First-principles data

## an adatom of Cu on free-standing monolayer h-BN
HSE06 results
preferred charge state when the Fermi level lies at the middle of the band gap: 0.00 e
most positive thermodynamically stable charge: 1 e
lowest stable charge state: -1 e

## freestanding (001)-oriented tetragonal ZrO2 (P42/nmc) thin film with a thickness of 6 cation layers, indexing cell 3.6 × 3.6 × 5.2 Å, biaxial strain: +1.5%, adsorbates: none
one-shot HSE06 on r2SCAN+rVV10 orbitals and geometries results
remark: not checked against measurements; it may have no barrier to the lower form; only metastable; the k-mesh can miss a band edge
ionisation energy I (mean of top and bottom faces): 8.23 eV
depth of the conduction band minimum below the vacuum level, averaged over both faces: 2.95 eV
calculated band gap (counting any surface states): 5.28 eV